Compound & Symmetry & System & Method & Remark & Result & measured \\
\hline
La5Sn3O & Fmmm & - & SOGGA & - & N(E) within ~0.4 eV of EF 0.806 states/eV per atom & - \\
Mg-Hf-Au compound Mg5HfAu6 & C2/m, No. 12 & (100) slab, 7.0-Å-thick slab & DFT-LDA & - & N(E) within ~0.2 eV of EF 0.458 states/eV per atom & - \\
GeGa2O4 & Ama2 & - & HSE06 hybrid DFT & - & lattice constant a 8.318 Å; cell length b 9.876 Å; unit cell dimension c 5.092 Å & - \\
Fe-Co-Pt compound Fe2CoPt3 & Cmmm, No. 65 & (010) slab, 5.7-Å-thick slab & r2SCAN meta-GGA & - & average nearest-neighbour interatomic distance 2.644 Å; film thickness (nucleus to nucleus) 3.790 Å; min. internuclear distance 2.637 Å & - \\
W4B3 & C2/m & (010) surface, 7.7 Å film & DFT (PBEsol) & - & workfunction 4.7 eV & - \\
Sr-La-Ag-Al compound SrLa2Ag2Al7 & C2/m, No. 12 & - & r2SCAN+D3(BJ) & - & N(E) within ~0.4 eV of EF 0.408 states/eV per atom & - \\
Cu4ZnCdSi2S4Se4 & P1 & - & PET-MAD-S 1.6+D3(BJ) (machine-learned potential) & - & transverse acoustic velocity vT in polycrystalline form 2.381 km/s; Debye temperature (elastic) 294.5 K & - \\
ZrMoO4 (zirconium molybdenum oxide) & I41/amd, No. 141 & (110) slab, 8.8-Å-thick slab & r2SCAN meta-GGA & - & ionization potential (IP) 4.2 eV & - \\
Au5Ag & P-62m & - & HSE06 hybrid DFT & doubtful: it includes the strain energy of another functional's geometry & enthalpy of formation 0.0 eV per atom & - \\
(010) AgBi2S3F surface & P21/m, No. 11 & 3.9-Å-thick slab & r2SCAN meta-GGA & - & surface energy per unit area 0.3 J/m² & - \\
V-Zn-Cd-Ga compound VZn2CdGa3 & C2/m, No. 12 & - & DFT-LDA & - & N(E) within ~0.4 eV of EF 0.311 states/eV per atom; modulus of rigidity (Hill average) 64.17 GPa; Hill Young's modulus EH 161.8 GPa; Poisson's ratio (Hill) 0.261; aggregate compressional wave velocity VP 5.110 km/s; transverse acoustic velocity vT in polycrystalline form 2.908 km/s & - \\
La-Sc-In compound LaSc2In3 & P4/mmm, No. 123 & - & DFT (PBEsol) & - & enthalpy of formation -0.5 eV per atom & - \\
InAl2BAs4 & R3m & - & r2SCAN meta-GGA & - & V/N 22 Å³/atom & - \\
CaPb2SnS4 (calcium lead tin sulfide) & P2/m, No. 10 & - & r2SCAN meta-GGA & - & hole effective mass mh* harmonically averaged over directions 0.090 mₑ; modulus of rigidity (Hill average) 33.17 GPa; Hill Young's modulus EH 83.73 GPa; Poisson's ratio (Hill) 0.262; aggregate compressional wave velocity VP 4.234 km/s; transverse acoustic velocity vT in polycrystalline form 2.405 km/s & - \\
Mo2GeSi3 & P4mm, No. 99 & - & r2SCAN meta-GGA & - & lattice constant a 3.232 Å; unit cell dimension c 7.922 Å & - \\
(100) Ge11C surface & C2, No. 5 & 12.2-Å-thick slab & r2SCAN meta-GGA & - & surface energy per unit area 0.8 J/m² & - \\
Ti2ZnN MAX phase & - & magnesium at the titanium position (Mg_Ti), 1 in every 16 substituted & DFT (PBEsol) & - & N(E) within ~0.4 eV of EF 0.548 states/eV per atom & - \\
NbIr4Al5 & P4/mmm & (110) surface, 6.3 Å film & HSE06 hybrid DFT & - & N(E) within ~0.2 eV of EF 0.472 states/eV per atom & - \\
BeCd3S2Te2 & R3m & - & HSE12 & - & calculated minimum direct energy gap 1.264 eV; hole effective mass mh* harmonically averaged over directions 0.337 mₑ & - \\
BaAuNiF6 & C2 & - & DFT (PBEsol) & - & V/N 17 Å³/atom & - \\
ZnTiO3 & P-1 & (001) surface, 10.0 Å film & r2SCAN meta-GGA & - & calculated minimum direct energy gap 3.557 eV & bulk ZnTiO3 (R-3): band gap = 3.1 eV \\
Fe13Si2 (iron silicide) & C2/m, No. 12 & (001) slab, 14.0-Å-thick slab & WC & - & N(E) within ~0.2 eV of EF 0.857 states/eV per atom; degree of spin polarisation around EF -23.95 %; maximum local spin moment 2.958 μ_B & - \\
Zr-V-Ag compound ZrVAg & P4/nmm, No. 129 & tungsten at the vanadium position (W_V), 1 in every 8 substituted & HSE06 hybrid DFT & - & N(E) within ~0.4 eV of EF 0.642 states/eV per atom & - \\
Ni-Al compound NiAl8 & I4/mmm, No. 139 & tin at the aluminum position (Sn_Al) (next to 11 Al and 1 Ni), 1 in every 24 substituted & HSE06 hybrid DFT & doubtful & energy of substitution 0.9 eV & - \\
Ba-La-Au compound Ba3LaAu4 & P4/mmm, No. 123 & - & r2SCAN+SOC & - & N(E) within ~0.4 eV of EF 0.717 states/eV per atom & - \\
In3GaTe2S2 & Pm, No. 6 & - & PET-OMAD-S+D3(BJ) (machine-learned potential) & - & bulk modulus K 35 GPa & - \\
(11-20) Nb2BAs surface & P63/mmc, No. 194 & 8.4-Å-thick slab & HSE06 hybrid DFT & - & workfunction 4.1 eV & - \\
Ba-Zn-In-Sn compound Ba2Zn4In3Sn & C222, No. 21 & - & r2SCAN meta-GGA & - & lattice constant a 6.639 Å; cell length b 6.647 Å; unit cell dimension c 11.57 Å & - \\
Y-Ag-In compound Y3Ag2In & P4/mmm, No. 123 & (101) slab, 10.3-Å-thick slab & PET-OMAD-S (machine-learned potential) & - & surface energy per unit area 1.2 J/m² & - \\
Ba2CdS3 (barium cadmium sulfide) & Pnma, No. 62 & scandium at the barium position (Sc_Ba) (10-fold site), 1 in every 16 substituted & DFT-LDA & doubtful: it includes the strain energy of another functional's geometry & energy of substitution 2.5 eV & - \\
PuB2C & R-3m, No. 166 & neutral vacancy on the boron sublattice (V_B), 24-atom cell, μi = μi(pure element) & r2SCAN meta-GGA & doubtful: it includes the strain energy of another functional's geometry & formation energy 3.2 eV & - \\
Ga4NAs3 & Amm2 & Si substituting for Ga (next to 2 N), 1 in 16 & HSE06 hybrid DFT & - & energy of substitution -0.3 eV & - \\